DFT results

At the LAK on r2SCAN geometries level, an O atom (bonded to 3 In and 1 Ga at 1.94 to 2.27 Å) in amorphous InGaZnO4 (cooled at 3 K/ps) (defect-free, quenched sample 1) (remark: such values missed their lab check; a learned potential made the glass) shows a quadrupole coupling C_Q of ¹⁷O of 2.67 MHz.